tetragonal ordered YNi2Ge1.5Si0.5 (space group P-4m2) was studied in DFT (r2SCAN), where its Y 4d electron count per atom (filled states) equals 2.2, its occupied Y 4d band centre relative to EF equals -2.86 eV, its Ni 3d electron count per atom (filled states) equals 8.9, its occupied Ni 3d band centre relative to EF equals -2.24 eV, its Ge 4s electron count per atom (filled states) equals 1.4 and its occupied Ge 4s band centre relative to EF equals -9.32 eV.
monoclinic C15H14N2O2 (space group Pc) was studied in r2SCAN+rVV10, where its C 2p electron count per atom (filled states) equals 2.7, its centre of gravity of the occupied C 2p states with respect to the top of the valence band equals -5.17 eV, its H 1s electron count per atom (filled states) equals 0.7, its centre of gravity of the occupied H 1s states with respect to the top of the valence band equals -5.70 eV, its O 2p electron count per atom (filled states) equals 4.6 and its centre of gravity of the occupied O 2p states with respect to the top of the valence band equals -4.27 eV.